Crystal  Symmetry  Case  Method  Result  measured
PdPtSe₂S₂  -  isolated sheet, +1.5% uniaxial strain along the shortest lattice vector  PBE  unit-cell parameter a 5.699 Å; b lattice parameter 5.737 Å; avg. NN distance r_NN 2.306 Å; height difference Δz between the highest and lowest atoms 1.359 Å; shortest Pt–X distance (X in the first shell) 2.322 Å; first-shell Pt bond distance (max.) 2.462 Å  -
W2S3Te  P3m1  -1.2% uniaxial strain along [1-100]  PBE+D3(BJ)  unit-cell parameter a 3.207 Å; lattice parameter c 12.55 Å; density 8.729 g cm⁻³; avg. NN distance r_NN 2.457 Å; shortest W–X distance (X in the first shell) 2.398 Å; first-shell W bond distance (max.) 2.711 Å  -
CsMnBO3  P213  -  PBE+U  unit-cell parameter a 7.375 Å  -
Mn3IrAl3Sn  P-6m2  -0.8% biaxial strain in the (0001) plane  PBE  unit-cell parameter a 5.342 Å; lattice parameter c 4.582 Å; density 8.165 g cm⁻³; avg. NN distance r_NN 2.633 Å; shortest Ir–X distance (X in the first shell) 2.671 Å; first-shell Ir bond distance (max.) 2.754 Å  -
tetragonal Al₃CuNi₂  P4mm  [001] axis strained uniaxially by +2.4%  PBEsol  unit-cell parameter a 2.997 Å; lattice parameter c 8.338 Å; density 5.804 g cm⁻³; avg. NN distance r_NN 2.450 Å; shortest Ni–X distance (X in the first shell) 2.384 Å; average transverse strain -0.811 %  -
hexagonal MnB₂ (manganese diboride)  P6/mmm  -  PBEsol  unit-cell parameter a 2.988 Å; lattice parameter c 2.885 Å; density 5.700 g cm⁻³; avg. NN distance r_NN 1.899 Å; shortest Mn–X distance (X in the first shell) 2.249 Å; first-shell Mn bond distance (max.) 2.249 Å  a = 3.009, c = 3.037 Å (hexagonal), density = 5.3 g/cm³ (hexagonal, 298 K)
cuprite (copper(I) oxide)  -  +1% isotropic strain within the (111) plane  PBE  unit-cell parameter a 4.303 Å; density 5.969 g cm⁻³; avg. NN distance r_NN 1.862 Å; shortest Cu–X distance (X in the first shell) 1.860 Å; first-shell Cu bond distance (max.) 1.865 Å; lattice strain perpendicular to the (111) planes -1.730 %  unstrained Cu2O (cubic, Pn-3m): a = 4.26 Å; unstrained Cu2O (cuprite, Pn-3m): density = 6106 kg/m³
rhombohedral ordered InP₀.₁₂₅As₀.₈₇₅  R3  [1-100] axis strained uniaxially by -0.75%  PBE  unit-cell parameter a 10.58 Å; lattice parameter c 13.09 Å; density 5.758 g cm⁻³; avg. NN distance r_NN 2.635 Å; shortest As–X distance (X in the first shell) 2.646 Å; first-shell As bond distance (max.) 2.741 Å  -